When the (010) surface of MgSnAsP (space group Cc) (ending in SnAsP over Mg, from the bulk band edges) is calculated with HSE06 hybrid DFT, the ionization energy is 5.64 eV.
We ran HSE06 hybrid DFT on Nb_Mo in HfMo2O8 (hafnium molybdate) (space group P-31c, no. 163) and found that its transition level above valence band (+2/+1) is 1.45 eV, its transition level below conduction band (+2/+1) is 3.21 eV, its transition level above valence band (+1/-1) is 1.69 eV and its transition level below conduction band (+1/-1) is 2.98 eV.
We ran r²SCAN+U on the (101) surface plane of Rb2CrF5 (rubidium chromium fluoride) (space group Pnma, no. 62) (Rb termination above 2 F, from the bulk band edges) and found that its electron affinity is 1.63 eV.
When Al_Zn in ordered Cd0.75Zn0.25S (space group P-43m, no. 215) (in the growth limit that most favours this defect) is calculated with r²SCAN with HSE06 band edges, the formation energy with Fermi level at valence band top (charge +1) is -1.93 eV and the formation energy with Fermi level at valence band top (charge 0) is 0.37 eV.
We ran r2SCAN meta-GGA on the (112) surface of Be2TeSe (space group P-4m2) (ending in Be2TeSe over Be2TeSe) and found that its surface energy is 0.44 J/m².
We ran r²SCAN+rVV10 with HSE06 band edges on Cr_i in zinc blende indium monophosphide (in the growth limit that most favours this defect) (remark: further charges may be stable) and found that its formation energy with Fermi level at valence band top (charge +3) is 0.84 eV, its formation energy with Fermi level at valence band top (charge +2) is 0.62 eV and its formation energy with Fermi level at valence band top (charge +1) is 0.86 eV.
We ran HSE06 hybrid DFT on the Mg_Ti–Nb_Ti center in anatase titanium(IV) oxide (remark: the host may rearrange around Mg_Ti–Nb_Ti(+2); shallow levels aren't counted) and found that its highest stable charge is 2 e.
When O on Sb's site in MgSnSb2 (space group I-42d) is calculated with HSE06 hybrid DFT, the transition level above valence band (+1/0) is 0.32 eV, the transition level below conduction band (+1/0) is 0.70 eV, the transition level above valence band (0/-1) is 0.43 eV and the transition level below conduction band (0/-1) is 0.59 eV.
When the (100) surface of In3AlAs4 (space group P-43m) (ending in half a plane of In over 2 As, from the bulk band edges) is calculated with r²SCAN+rVV10, the ionization energy is 4.89 eV.
When the (110) surface plane of BaNi2Si2 (barium nickel silicide) (space group Cmcm, no. 63) (2 Si termination above BaNi2) is calculated with r2SCAN meta-GGA, the tensile surface stress averaged over directions is 1.0 N/m.
When the Si_In–V_In center in c-diindium trioxide is calculated with HSE06 hybrid DFT (remark: the host may rearrange around Si_In–v_In(+3); another spin is within 0.1 eV), the net spin moment (charge +3) is 1 μB.
When the (010) surface of Y2NiMnO6 (space group P21/c) (ending in O over O and Y, from the bulk band edges) is calculated with HSE06 hybrid DFT, the ionization energy is 6.88 eV.
We ran r²SCAN with HSE06 band edges on V_Ca in CaCuP (calcium copper phosphide) (space group P63/mmc, no. 194) (in the growth limit that most favours this defect) and found that its formation energy with Fermi level in mid gap is 0.17 eV.
We ran r²SCAN with HSE06 band edges on Li_i in Na3As-type trilithium phosphide (in the growth limit that most favours this defect) and found that its formation energy with Fermi level in mid gap is -0.22 eV.
When the (101) surface of Cd3SiO5 (space group P4/nmm) (ending in half a plane of Cd over 2 O, from the bulk band edges) is calculated with r2SCAN meta-GGA, the ionization energy is 6.30 eV.
We ran r²SCAN+rVV10 on the (10-11) surface of Bi8Te3 (space group R-3m) (ending in Te over Bi, Bi and Bi) and found that its outer atoms move out from slab middle (Te) is -0.20 Å.
When S_i in β-cuprous thiocyanate (space group P63mc, no. 186) is calculated with r²SCAN with HSE06 band edges, the unpaired electrons (charge 0) is 0.00, the unpaired electrons (charge -1) is 1 and the unpaired electrons (charge -2) is 0.00.
When the (100) surface plane of Ca2PtO4 (calcium platinum oxide) (space group Pbam, no. 55) (O termination above O and Ca) is calculated with r2SCAN meta-GGA, the surface energy is 2.03 J/m².
When Cu1 La2 S5 Sb1(100) surface (space group Ima2, no. 46) (a half layer of S termination above LaSbS, from the bulk band edges) is calculated with HSE06 hybrid DFT, the ionization energy is 6.08 eV.
When H_i in 1:2 ordered perovskite barium magnesium niobium oxide is calculated with r²SCAN with HSE06 band edges (remark: further charges may be stable), the emission width at 300 K (hole capture at charge 0) is 0.64 eV.
We ran r²SCAN+rVV10 with HSE06 band edges on P_S in beta-gallium monosulfide and found that its emission width at 300 K (electron capture at charge 0) is 0.30 eV.
When the C_Al–Ga_Al center in α-aluminum(III) oxide (space group R-3c, no. 167) is calculated with PBE0, the binding energy (positive if they attract) (C_Al(+3) + Ga_Al(0) → C_Al–Ga_Al(+3)) is 0.21 eV, the binding energy (positive if they attract) (C_Al(+2) + Ga_Al(0) → C_Al–Ga_Al(+2)) is 0.23 eV and the binding energy (positive if they attract) (C_Al(+1) + Ga_Al(0) → C_Al–Ga_Al(+1)) is 0.17 eV.
We ran HSE06 hybrid DFT on the B_Be–B_Be center in bromellite (beryllium monoxide) (remark: B_Be–B_Be(-6) has rearranged away from the named sites; some electrons of B_Be–B_Be(-6) may be the host's own; B_Be–B_Be(-6) may not be converged) and found that its metastable transition level above valence band (-5/-6) is 7.99 eV and its metastable transition level below conduction band (-5/-6) is 1.59 eV.
We ran r²SCAN with HSE06 band edges on N on O's site in Ba5Pt2O9 (space group P321) (site 3f at 0.15 0 0.5) and found that its zero phonon line (electron capture at charge 0) is 1.90 eV, its relaxation energy (electron capture at charge 0) is 0.63 eV, its mean phonon energy (electron capture at charge 0) is 52 meV, its lower bound on the Huang Rhys factor (electron capture at charge 0) is 12.0, its classical barrier to nonradiative capture (electron capture at charge 0) is 0.65 eV and its emission peak if radiative (electron capture at charge 0) is 1.27 eV.